Crystal  Space group  Case  Method  Remark  Result
tetragonal MgF₂  -  Bi_Mg defect, 1-in-8 replacement  mBJ  doubtful: differences from other cells or methods may come from unequal k-meshes, smearings or other settings  max. atomic spin moment m_s 0.667 Bohr magnetons
KZnB₃O₆  P-1  Bi_Zn defect, 1-in-4 replacement  r2SCAN+D4  doubtful: differences from other cells or methods may come from unequal k-meshes, smearings or other settings  max. atomic spin moment m_s 0.179 Bohr magnetons
beta-RbCrCl3  C2/m  (100) surface, 6.0 Å film  HISS  not the ground state  max. atomic spin moment m_s 3.644 Bohr magnetons
FeBi₂HfO₆(0 1 0)  P2₁/c  slab thickness = 12.0 Å  DFT (r2SCAN)  -  max. atomic spin moment m_s 3.471 Bohr magnetons
NaH3Co2Mo2O10  C2/m  Cu substituting for Co, 1 in 4  optPBE-vdW  doubtful  max. atomic spin moment m_s 2.556 Bohr magnetons
post-perovskite CaIrO₃(1 1 0)  -  slab thickness = 6.0 Å  DFT (r2SCAN)  doubtful  max. atomic spin moment m_s 0.372 Bohr magnetons
CuSiO₃  Pmma  -  r2SCAN+rVV10  not the ground state  max. atomic spin moment m_s 0.696 Bohr magnetons
CrAsSe  P213  -  DFT (r2SCAN)  -  max. atomic spin moment m_s 3.072 Bohr magnetons; Poisson's ratio (Hill) 0.222; polycrystalline P-wave velocity 5.352 km/s; transverse acoustic velocity v_T in polycrystalline form 3.199 km/s; Debye temperature Θ_D from the average sound velocity 393.9 K